Ti₄Zn in No. 139 by DFT-r2SCAN => c-axis resistivity–mean free path product 22.11 10⁻¹⁶ Ω m²
SrCu₂Se₂ in No. 139 by PBEsol+D3 => atomic volume 19.2 Å3/atom
Mg₂NCl (magnesium nitride chloride) in No. 166 by DFT-r2SCAN => wavenumber of the lowest-lying optical phonon at the Brillouin zone centre (negative if imaginary) 90.25 cm^-1, directionally averaged lattice thermal conductivity κL at 300 K 10.43 W m-1 K-1, phonon thermal conductivity perpendicular to the c-axis at 300 K 13.02 W m-1 K-1, κL along the c axis at 300 K 5.268 W m-1 K-1, average lattice thermal conductivity of the isotopically pure crystal at 300 K 10.89 W m-1 K-1
Cs₃RbAg₂Bi₂ in No. 6 by DFT-PBEsol => wavenumber of the lowest-lying optical phonon at the Brillouin zone centre (negative if imaginary) 22.20 cm^-1
Ca₂Cu₃Sn in No. 166, constrained to the Ca₂Pt₃Sn lattice by DFT-PBEsol => electronic DOS in a window of about ±0.2 eV centered on the Fermi energy 0.438 states/eV per atom, Drude ħω_p (rms average over x, y and z) 4.747 eV, bare in-plane plasma frequency ωp,ab 4.246 eV, unscreened plasma frequency along c 5.617 eV, direction-averaged ρλ 15.48 10⁻¹⁶ Ω m², in-plane ρ0 × λ (⊥ c) 18.34 10⁻¹⁶ Ω m²
YV2Ga2 in I4/mmm by SevenNet-0 (machine-learned potential) => wavenumber of the lowest-lying optical phonon at the Brillouin zone centre (negative if imaginary) 87.31 cm^-1
Fe₄Al₃ in No. 139 by v2-sregTM => net magnetic moment μ 1.24 μ_B/atom
Cu₂CdCl₄ in No. 111 by DFT-PBEsol => atomic volume 22.7 Å3/atom